Calculated properties

Task: estimate the RPBE result for GB diffusion of Co in bcc Nb (along the Σ5(210)[001] STGB) (remark: the same calculation in r2SCAN missed its lab check).
Answer: energy change on segregation from the lowest-energy site in bulk Nb (negative if energetically favourable) -0.72 eV